Calculated properties

Within PBE+D3(BJ), an ultrathin sheet of BiSSbTe2 (R3m) (1 layer) (remark: doubtful) is found to have an electron affinity χ of 3.95 eV.
Within HSE06, a (110) surface slab of zinc selenide (ZnSe) (about 8 Å thick) is found to have an electron affinity χ of 3.31 eV.
The (001) surface of calcium fluoride (CaF2) (Pnma) (3.5 Å film) was studied in PBE0@PBE, where its electron affinity χ equals 0.98 eV.
A neutral selenium-on-sulfur antisite defect (site 3 of 4) in a sheet of HfS4Se2Sn2 (27-atom cell) was studied in HSE06 (remark: doubtful), where its electron affinity χ equals 5.39 eV.
Within HSE06@PBE, the (100) surface of hafnium oxide (HfO2) (P4_2/nmc) (5.3 Å film) is found to have an electron affinity χ of 1.67 eV. As measured, HfO2 (phase not stated) has an electron affinity of 2.7 eV.
Within PBE0@PBE, an ultrathin sheet of boron nitride (BN) (P-6m2) (3 layers) is found to have an electron affinity χ of 0.52 eV. Experimentally, BN (cubic, F-43m) has an electron affinity of -0.3 eV.
Within PBEsol, a neutral Te-on-Ge antisite in a sheet of GeTe (36-atom cell) is found to have an electron affinity χ of 3.89 eV.
Within vdW-DF-cx, the (110) surface of beta-gallium nitride (6.4 Å film) is found to have an electron affinity χ of 4.41 eV. Measurements on GaN (P63mc) find an electron affinity of 4.11 eV (n-type).
The (001) surface of magnesium metagermanate (MgGeO3) (C2/m) (22.9 Å film) was studied in r2SCAN, where its electron affinity χ equals 4.61 eV.
Within PBEsol, the (100) surface of Ba2O6PbSn (I4/m) (11.8 Å film) is found to have an electron affinity χ of 5.68 eV.
Within PBE+D3, the (11-20) surface of HgMgSe2 (P3m1) (4.3 Å film) is found to have an electron affinity χ of 3.68 eV.
The (010) surface of AsGaInP (Cm) (8.3 Å film) was studied in PBE, where its electron affinity χ equals 3.91 eV.